With r2SCAN+rVV10, we obtain for a neutral As vacancy (site 2 of 2) in CuPbAsS3 [Pmn21] (24-atom cell) (remark: doubtful: the moment doesn't fit the electron count, so bands are partly filled on this k-mesh) a total spin magnetic moment of the cell of 2.088 μB and a largest single-site spin moment (m_max) of 0.296 μB.